formula	symmetry	functional	lattice parameter a [Å]	lattice parameter b [Å]	unit cell dimension c [Å]
W3MoSi8	P2/m	DFT-r2SCAN	4.516	4.543	7.851